DFT results

Compound	Space group	Functional	Computed VBM–CBM gap [eV]
ordered CsNa₀.₅Li₀.₅ZnSe₂	C222, orthorhombic	LC-ωPBE	7.47